Simulation summary

PBEsol run on B2CSe [I-42d, no. 122] finished: Debye temperature from elastic constants = 946.8 K
PBEsol run on Rb2K2CdSb2 [R-3m, no. 166] finished: Debye temperature from elastic constants = 127.9 K
LDA run on MgCd2STe2 [I-4m2] finished: Debye temperature from elastic constants = 184.2 K
PBEsol run on ordered SrTe0.25Se0.75 [R-3m, no. 166] finished: Debye temperature from elastic constants = 250.4 K
PET-OMAD-S (machine-learned potential) run on Y3SnSb4 [Pm-3m, no. 221] finished: Debye temperature from elastic constants = 216.4 K
r²SCAN run on AuMgBi [R-3m, no. 166] finished: Debye temperature from elastic constants = 142.7 K
PBEsol run on In2GaAs2P [Cm, no. 8] finished: Debye temperature from elastic constants = 283.0 K
PBEsol run on AgAuCuSbTe4 [P222, no. 16] finished: Debye temperature from elastic constants = 183.6 K